{"formula": "chalcopyrite CuGaSe2", "sg": "I-42d", "case": "-0.5% biaxial strain in the (100) plane", "xc": "GGA-PBEsol", "lowest optical-branch frequency at the BZ center (negative for an imaginary mode) [cm-1]": 62.36}